DFT results

Q: What does r²SCAN on r²SCAN+rVV10 geometries give for a surface Mo atom (bonded to 10 Mo, and to Br of the adsorbate; level with the adsorbate-free surface's top heavy atom; one of 4 alike) beside intact adsorbed HfBr4 on adsorbate-free Mo (110) facet (coverage 0.89 per nm²) (remark: partly dissociated, with a bond stretched by over 18%)?
A: The Bader atomic charge q(Mo) in the electronic ground state is 0.03 e and the Bader charge of Mo with the core hole (hole charge included) is -0.39 e.